First-principles data

Zr3AuIn2 [P4/mmm] by r2SCAN meta-GGA -> formation energy -0.48 eV/atom